Computed values

formula & system & theory & remark & free-surface segregation energy from an interstitial site in bulk Al3Sc (negative if bound) (solute on the Al3Sc fracture surface) [eV] \\
\hline
interstitial hydrogen at the commensurate interface between Al$_{3}$Sc(111) and the titanium-terminated TiN(111) surface & one solute atom per 0.87 nm², matched at 1:4 surface cells, rotated by 0°, TiN strained by -3.4% and -3.4% & r2SCAN meta-GGA & not checked against measurements; an idealized interface, with no sites tried inside the TiN; the conductor would break within itself first & -1.24 \\